| compound | system | theory | remark | result |
|---|---|---|---|---|
| β-trisilicon tetranitride | mercury substitutional on silicon (HgSi), charge -1, spin 1/2, about Cs symmetry, nucleus: N with 2 Si at 1.66 Å and 1 Hg at 2.07 Å, 3.19 Å from the atom with the most spin | r2SCAN on HSE06 geometries | in a test radical the isotropic part was over 25% off the all-electron value | isotropic hyperfine parameter A_iso of ¹⁴N 15.0 MHz; ¹⁴N anisotropic hyperfine constant b (A∥ = a + 2b) 5.29 MHz |
| sapphire (aluminum(III) oxide) | zinc substitutional on aluminum complexed with copper at an interstitial site (Zn_Al–Cu_i), defect charge +1, electron spin 1/2, point symmetry ~C1 | r2SCAN on HSE06 geometries | - | total spin population on the Al atoms 0.00 electrons; total spin population on the Cu atoms 0.63 electrons; total spin population on the O atoms 0.38 electrons; total spin population on the Zn atoms 0.00 electrons |
| the gas-phase protolysis Ti(CH3)2Cp2 + N2H4 → Ti(NH2NH)(CH3)Cp2 + CH4 | - | transition-state theory with Eckart tunneling on PW6B95-D3(BJ)//ωB97X-D3(BJ) | the same calculation in ωB97M-V missed its lab check on rates | log10 of the high-pressure-limit rate constant (cm³ molecule⁻¹ s⁻¹) at 100 °C -28.3; log10 of the high-pressure-limit rate constant (cm³ molecule⁻¹ s⁻¹) at 200 °C -25.7; log10 of the high-pressure-limit rate constant (cm³ molecule⁻¹ s⁻¹) at 300 °C -23.8; log10 of the high-pressure-limit rate constant (cm³ molecule⁻¹ s⁻¹) at 400 °C -22.5 |
| H_i defect in amorphous In-Hf-Zn oxide, cation ratio In:Hf:Zn = 3:1:2 | - | DD-PBE0 + transition-state theory with r2SCAN prefactors | a learned potential made the glass; the activation energy is too high, to judge by measurements on In-Ga-Zn oxides | sample-to-sample σ of the diffusion activation energy E_a(D), charge +1, temperature range 100–400 °C 0.20 eV |